## amorphous TiO₂ film surface with an areal OH density of 4.1/nm², reaction O-H* + Hf(MeCp)2Me(OMe) → O-Hf(MeCp)2Me* + MeOH (Hf(MeCp)2Me(OMe) = methoxo(methyl)bis(methylcyclopentadienyl)hafnium), 1.46 nm² supercell
r2SCAN+rVV10 results
remark: one patch of a glass that a learned potential made
QTAIM charge of the reacting H atom at the transition state: 0.64 e
QTAIM charge of the reacting Hf atom at the transition state: 2.28 e

## amorphous Si₃N₄ with 4.3 NH₂ and 4.3 NH per 100 Å² of surface, reaction N-H* + SiH3(NSi2H6) → N-SiH3* + disilazane, 1.16 nm² supercell
r2SCAN+rVV10 results
remark: one patch of a glass that a learned potential made; the slab has a lower form
QTAIM charge of the reacting H atom at the transition state: 0.50 e
QTAIM charge of the reacting Si atom at the transition state: 2.88 e

## hydroxylated monoclinic ZrO2(-111), with 2.3 terminal OH, 2.3 bridging OH and 2.3 H2O per nm², reaction O-H* + GaMe3 → O-GaMe2* + CH4 (first ligand exchange), 1.33 nm² cell
r2SCAN+rVV10 results
q_B(reacting H, TS): 0.45 e
q_B(reacting Ga, TS): 1.48 e
q_B(reacting C, TS): -0.49 e

## amorphous Al₂O₃ film surface with an areal OH density of 7.2/nm², reaction O-H* + AlMe2(OiPr) → O-AlMe2* + iPrOH (AlMe2(OiPr) = isopropoxodimethylaluminium) at a full inhibitor layer of aniline (bound by aniline + OH* → C6H6N* + H2O; 4.5 per nm²), less one molecule per cell,, 1.11 nm² supercell
r2SCAN+rVV10 results
remark: an unconfirmed saddle; one patch of a glass that a learned potential made; the slab has a lower form
QTAIM charge of the reacting H atom at the transition state: 0.62 e
QTAIM charge of the reacting Al atom at the transition state: 2.49 e

## TiN(111), with a full layer of O in the places of the next N, and H on one O in three, reaction O-H* + RuO4 → O* and (RuO4·H)*, 0.93 nm² cell
r2SCAN+rVV10 results
QTAIM charge of the reacting H atom at the transition state: 0.66 e

## methylated a-SiO₂ representing SiOCH, with surface densities of 2.8 nm⁻² for Si-CH₃ and 1.4 nm⁻² for OH, reaction O-H* + Si(OH)(OtBu)3 → O-Si(OH)(OtBu)2* + tBuOH (Si(OH)(OtBu)3 = tris(tert-butoxy)(hydroxy)silane), 1.45 nm² supercell
r2SCAN+rVV10 results
remark: one patch of a glass that a learned potential made; the slab may have a lower form
QTAIM charge of the reacting H atom at the transition state: 0.65 e
QTAIM charge of the reacting Si atom at the transition state: 3.32 e

## AlN(0001), with NH2 on three in four of the top Al atoms and NH3 on the rest, reaction N-H* + HfCl4 → N-HfCl3* + HCl, 1.00 nm² cell
r2SCAN+rVV10 results
remark: the polar slab has an unscreened field
QTAIM charge of the reacting H atom at the transition state: 0.39 e
QTAIM charge of the reacting Hf atom at the transition state: 2.55 e
QTAIM charge of the reacting Cl atom at the transition state: -0.52 e

## amorphous HfO₂ film surface with an areal OH density of 6.7/nm², reaction C4H10O3P* + H* → BuPO3H2 at a full inhibitor layer of butylphosphonic acid (bound by BuPO3H2 + OH* → PC4H10O3* + H2O; 3.3 per nm²), 1.19 nm² supercell
r2SCAN+rVV10 results
remark: an unconfirmed saddle; one patch of a glass that a learned potential made; other bonds change too
QTAIM charge of the reacting H atom at the transition state: 0.67 e

## W (110), bare, reaction AcOH → OAc* + H* (by O-H scission; AcOH = acetic acid), 1.13 nm² supercell
r2SCAN+rVV10 results
QTAIM charge of the reacting H atom at the transition state: 0.10 e

## OH-covered a-Ta₂O₅ with 4.7 OH nm⁻², reaction O-H* + Ti(OiPr)4 → O-Ti(OiPr)3* + iPrOH (first ligand exchange), 1.27 nm² surface cell
r2SCAN+rVV10 results
remark: one patch of a glass that a learned potential made
q_B(reacting H, TS): 0.64 e
q_B(reacting Ti, TS): 2.28 e